Simulation summary

Task: estimate the HSE06 result for Ba6Mo3O12(SO6) [R3].
Answer: net moment 0.0 μB/atom

Q: What does r2SCAN+rVV10 give for CdAl4As4Se [R3m]?
A: The bulk modulus is 72 GPa.

Q: What does r2SCAN give for Y2MoO6 [C2/c]?
A: The depth of the self-trapped hole's level is 1.62 eV and the hole self-trapping energy is 0.55 eV.

Q: What does r2SCAN give for HfFeAl5 [P4/mmm]?
A: The mean energy of a set of vacancies is 1.15 eV.

Q: What does HSE06 give for Cu2CdSnSe3S [Cm]?
A: The energy of formation is -0.5 eV/atom.

Q: What does PBEsol give for Sc2Au [Pnma]?
A: The volume is 21 Å³/atom.

Q: What does r2SCAN give for V(SH)S [P21/m]?
A: The density is 2.80 g/cm³, the energy above competing phases is 5 meV/atom and the cohesive energy is 4.06 eV/atom.

Q: What does r2SCAN give for Rh7B3 [P63mc]?
A: The net moment is 0.0 μB/atom.

Q: What does r2SCAN give for the (101) surface of La27RuIr17 [P1]?
A: The surface energy is 0.8 J/m2.

Task: estimate the r2SCAN result for NdMnO4 [I41/amd] (remark: 4f moments left out).
Answer: largest atomic moment 1.43 μB, magnetisation 0.00 T and lead of parallel spins over the best other order -8 meV per magnetic atom

Q: What does r2SCAN give for a (131)-oriented SmGaSb2 surface [C2221]?
A: The adsorption energy of whole NH3 in r2SCAN is -1.14 eV.

Task: estimate the r2SCAN result for Li2BaS2 [P-3m1].
Answer: shear modulus 27 GPa and Young's modulus 66 GPa

Task: estimate the r2SCAN, without spin-orbit coupling, over all directions result for Ge(TeO3)2 [P21/c].
Answer: mean electron mass 1.66 m_e

Q: What does the study of doping limits (r2SCAN, against HSE06's band edges) give for Ag6SiO4(SO4) [I41/amd]?
A: The n-type doping limit below the conduction-band bottom is -0.51 eV, the p-type doping limit above the valence-band top is -0.33 eV and the lower doping limit is -0.51 eV.

Task: estimate the r2SCAN result for a (110)-oriented Ag16PbMg7Ge8O32 surface [I-4].
Answer: surface energy 1.0 J/m2

Task: estimate the HSE06 result for AgTaS3 [Cmcm].
Answer: calculated band gap 0.4 eV